First-principles data

bare In0.5Ga0.5As(110) slab, etch step *AsH + HCl(g) → Cl (on 1 In) + *AsH-H (HCl splitting its H-Cl bond; once the site has reacted with 1 HCl), cell area 1.46 nm²
functional: r2SCAN+rVV10
remark: the alloy is an ordered stand-in
length of the new As-H bond in the product: 1.51 Å